Task: estimate the r2SCAN + T-matrix and Boltzmann transport result for fluorine incorporated on the arsenic sublattice (FAs) in zincblende gallium arsenide (F$\bar{4}$3m) (uncharged defect, fluorine relaxed away from the ideal site, effectively an interstitial with an adjacent vacancy) (remark: this method missed its lab check).
Answer: defect density threshold for 10% suppression of κ$_{ph}$ at room temperature 6.3e+18 cm⁻³ and defect density threshold for 50% suppression of κ$_{ph}$ at room temperature 8.1e+19 cm⁻³

Task: estimate the r2SCAN + dilute-defect thermodynamics result for a silicon monovacancy (VSi) in dihafnium silicide (I4/mcm) (remark: this method missed its lab check on diffusion in compounds).
Answer: effective defect formation energy E$_{f}$,eff from the local Arrhenius slope of concentration at 300 °C, stoichiometric compound 2.70 eV, Arrhenius formation energy at 300 °C in Hf-rich material (0.2 at.% excess Hf) 0.08 eV and Arrhenius formation energy at 300 °C in Si-rich material (0.2 at.% excess Si) 4.50 eV

Task: estimate the CCSD(T)//PBE0-D3(BJ) result for the gas-phase reaction HfCl2(NH2)2 → HfCl2(NH2) + NH2 (remark: not checked against measurements).
Answer: bond dissociation enthalpy at 298 K 442.5 kJ/mol

Task: estimate the DD-PBE0 on HSE06 geometries result for a defect pair of a substitutional arsenic impurity and interstitial carbon (As$_{Si}$–C$_{i}$) in diamond cubic silicon (charge 0, spin 1/2, about Cs symmetry, nucleus: Si with 4 Si at 2.35 to 2.36 Å, 3.32 Å from the atom with the most spin, mean of 2 alike) (remark: sensitive to the k-mesh; the isotropic part lacks core polarization).
Answer: ²⁹Si isotropic hf coupling (A$_{xx}$ + A$_{yy}$ + A$_{zz}$)/3 -30.1 MHz and anisotropic HF interaction constant b for ²⁹Si (defined by A∥ = a + 2b) -4.40 MHz